Computed values

compound; space group; system; method; remark; specific surface energy [J/m²]
Sc5Al3; I4/mmm, no. 139; (100)-oriented surface, 8.7 Å slab; HSE06; doubtful: it includes the strain energy of another functional's geometry; 1.3
In2GaAs3; Cmc21; (100) surface, 8.2 Å film; rMS-RPBEl; doubtful: it includes the strain energy of another functional's geometry; 0.4